Computed values

[PBEsol] Cu2AlBSe4 (space group No. 82): lowest optical phonon at the zone centre (negative if imaginary) = 66.40 cm⁻¹
[r²SCAN] SnHg2STe2 (space group No. 156): volume = 33 Å³/atom